Calculated properties

Compound & Symmetry & Functional & Shear modulus G [GPa] & Elastic modulus [GPa] & Poisson ratio & D$_{calc}$ [g/cm3] & Bulk modulus B [GPa] & Universal anisotropy factor A$_{U}$ \\
\hline
Mg2Ni3As & R-3m & r2SCAN & 70.5 & 179 & 0.27 & 6.18 & 131 & 0.20 \\